DFT results

According to DFT-PBEsol, NiIr2Cu5 in Pmmm has a DOS within ~0.2 eV of E$_{F}$ of 0.982 states/eV per atom.

At the DFT-PBEsol level, AgCu in P2$_{1}$/m, monoclinic shows a DOS within ~0.2 eV of E$_{F}$ of 0.310 states/eV per atom.

At the DFT (LDA) level, Y$_{4}$PdAl$_{3}$ in Pmm2, orthorhombic shows a DOS within ~0.2 eV of E$_{F}$ of 0.902 states/eV per atom.

At the DFT-PBEsol level, Mn4Co5 in I4/mmm (+3.6% uniaxial strain along [100]) shows a DOS within ~0.2 eV of E$_{F}$ of 1.384 states/eV per atom, a spin polarisation of the electronic states near the Fermi level of 19.02 %, a largest on-site spin moment of 2.373 μB, a total energy per atom referenced to zero strain of 5.954 meV atom⁻¹ and a uniaxial tensile stress (negative in compression) of 4.745 GPa.

At the DFT-PBEsol level, 4H-Ag (strained +4.5% in shear between [1$\bar{1}$00] and [11$\bar{2}$0]) shows a DOS within ~0.2 eV of E$_{F}$ of 0.271 states/eV per atom, an average Fermi velocity of 13.69 10⁵ m/s, a total energy per atom referenced to zero strain of 3.325 meV atom⁻¹ and a shear stress component of 1.703 GPa.

At the r2SCAN+rVV10 level, Nb$_{3}$Ru in Cmcm, orthorhombic (biaxially strained by +3% in the (001) plane) shows a DOS within ~0.2 eV of E$_{F}$ of 0.573 states/eV per atom.

According to optB88-vdW, CrW$_{2}$CN$_{2}$ in I4/mmm, tetragonal has a DOS within ~0.2 eV of E$_{F}$ of 0.621 states/eV per atom.

At the HSEsol level, Lu$_{4}$FeZn$_{3}$ in P4/mmm, tetragonal shows a DOS within ~0.2 eV of E$_{F}$ of 0.531 states/eV per atom.

According to hybrid DFT (HSE06), ordered TiIn$_{0.5}$Ga$_{0.5}$ in P4/mmm, tetragonal has a DOS within ~0.2 eV of E$_{F}$ of 0.370 states/eV per atom and an average Fermi velocity of 6.281 10⁵ m/s.

At the WC level, Sc$_{6}$ZrSnO$_{2}$ in Cm, monoclinic shows a DOS within ~0.2 eV of E$_{F}$ of 1.038 states/eV per atom.

At the optB88-vdW level, Ti$_{3}$Pd$_{5}$ in P4/mmm, tetragonal (under uniaxial strain of +2.4% in the [100] direction) shows a DOS within ~0.2 eV of E$_{F}$ of 0.728 states/eV per atom.

At the DFT-PBEsol level, TaVW2 in Fm-3m shows a DOS within ~0.2 eV of E$_{F}$ of 0.769 states/eV per atom, an average Fermi velocity of 6.061 10⁵ m/s, a shear modulus (VRH average) of 69.28 GPa, a Young's modulus (Voigt–Reuss–Hill average) of 191.0 GPa, a stiffness matrix element C11 of 383.0 GPa and a stiffness matrix element C12 of 200.8 GPa.

According to DFT-PBEsol, CuGa$_{2}$Te$_{4}$ in P$\bar{4}$2m, tetragonal has a DOS within ~0.2 eV of E$_{F}$ of 0.486 states/eV per atom.

At the DFT-PBEsol level, TiNbMo$_{6}$ in P4/mmm, tetragonal shows a DOS within ~0.2 eV of E$_{F}$ of 0.603 states/eV per atom, a shear modulus (VRH average) of 99.74 GPa, a Young's modulus (Voigt–Reuss–Hill average) of 263.8 GPa, a stiffness matrix element C11 of 372.1 GPa, a stiffness matrix element C12 of 210.7 GPa and a stiffness matrix element C13 of 157.1 GPa.

According to HSE12s, FeMnPt4Ni4 in P4mm (remark: not the ground state; doubtful: the cell isn't fully relaxed) has a DOS within ~0.2 eV of E$_{F}$ of 0.247 states/eV per atom, a spin polarisation of the electronic states near the Fermi level of -25.55 % and a largest on-site spin moment of 4.465 μB.

At the DFT-PBEsol level, Ta$_{5}$Mn$_{4}$Co in P4/mmm, tetragonal (remark: doubtful) shows a DOS within ~0.2 eV of E$_{F}$ of 0.425 states/eV per atom and a largest on-site spin moment of 1.172 μB.

At the DFT (LDA) level, CrCo$_{2}$PtN in P4/mmm, tetragonal shows a DOS within ~0.2 eV of E$_{F}$ of 1.461 states/eV per atom, a spin polarisation of the electronic states near the Fermi level of -16.17 % and a largest on-site spin moment of 0.482 μB.

According to DFT (LDA), Ir$_{3}$Ni$_{4}$ in C2/m, monoclinic has a DOS within ~0.2 eV of E$_{F}$ of 1.340 states/eV per atom.

At the HSE12s level, Ti$_{5}$Fe in Cmmm, orthorhombic shows a DOS within ~0.2 eV of E$_{F}$ of 0.695 states/eV per atom.

At the DFT (LDA) level, Cr in Im-3m (-1% biaxial strain in the (001) plane) shows a DOS within ~0.2 eV of E$_{F}$ of 0.675 states/eV per atom, an average Fermi velocity of 5.600 10⁵ m/s, a total energy per atom referenced to zero strain of 4.402 meV atom⁻¹ and a direction-averaged in-plane stress σ$_{ip}$ (positive for tension) of -6.569 GPa.

According to TM, CoNi$_{2}$Ga in P4/mmm, tetragonal (biaxially strained by -2% in the (001) plane) has a DOS within ~0.2 eV of E$_{F}$ of 0.882 states/eV per atom, an average Fermi velocity of 2.126 10⁵ m/s, a spin polarisation of the electronic states near the Fermi level of -74.98 %, a largest on-site spin moment of 1.460 μB, a total energy per atom referenced to zero strain of 6.695 meV atom⁻¹ and a direction-averaged in-plane stress σ$_{ip}$ (positive for tension) of -3.719 GPa.

According to AM05, V$_{3}$Cr$_{3}$Ge$_{2}$ in Pmm2, orthorhombic has a DOS within ~0.2 eV of E$_{F}$ of 0.486 states/eV per atom.

According to MS0, V$_{2}$Re$_{7}$ in P$\bar{3}$m1, trigonal (biaxially strained by -1.6% in the (0001) plane) has a DOS within ~0.2 eV of E$_{F}$ of 0.740 states/eV per atom.

According to hybrid DFT (HSE06), CoGaAl in P4$_{2}$/mmc, tetragonal (under uniaxial strain of +3% in the [001] direction) has a DOS within ~0.2 eV of E$_{F}$ of 0.322 states/eV per atom.

At the DFT (LDA) level, Ir$_{8}$Ni in I4/mmm, tetragonal (biaxially strained by +2% in the (110) plane) shows a DOS within ~0.2 eV of E$_{F}$ of 1.084 states/eV per atom, a total energy per atom referenced to zero strain of 20.15 meV atom⁻¹ and a direction-averaged in-plane stress σ$_{ip}$ (positive for tension) of 11.51 GPa.

At the WC level, SrMgCu$_{4}$Sn$_{2}$ in R$\bar{3}$m, rhombohedral shows a DOS within ~0.2 eV of E$_{F}$ of 0.301 states/eV per atom.

At the DFT-PBEsol level, CrCo2PdN in P4/mmm shows a DOS within ~0.2 eV of E$_{F}$ of 1.135 states/eV per atom, a spin polarisation of the electronic states near the Fermi level of 4.77 % and a largest on-site spin moment of 1.686 μB.

According to N12, LiBa$_{2}$RuO$_{6}$ in I4/mmm, tetragonal (using the LiSr$_{2}$RuO$_{6}$ cell parameters) has a DOS within ~0.2 eV of E$_{F}$ of 0.518 states/eV per atom.

At the hybrid DFT (HSE06) level, HfNi$_{5}$As in P4/mmm, tetragonal shows a DOS within ~0.2 eV of E$_{F}$ of 0.298 states/eV per atom.

According to WC, Ti$_{3}$Sn in Pm$\bar{3}$m, cubic (biaxially strained by -0.8% in the (001) plane) (remark: doubtful: the average over energy may be far from the value at the Fermi level itself, and can even change the other way) has a DOS within ~0.2 eV of E$_{F}$ of 1.479 states/eV per atom.

At the r2SCAN+rVV10 level, ordered Ta$_{1.5}$Nb$_{0.5}$WPt in Pmm2, orthorhombic shows a DOS within ~0.2 eV of E$_{F}$ of 0.734 states/eV per atom.

At the vdW-DF-cx+SOC level, TiCo$_{5}$ in F$\bar{4}$3m, cubic (remark: doubtful) shows a DOS within ~0.2 eV of E$_{F}$ of 1.282 states/eV per atom, a largest on-site spin moment of 1.668 μB and a maximum magnitude of the site-projected orbital moment of 0.088 μB.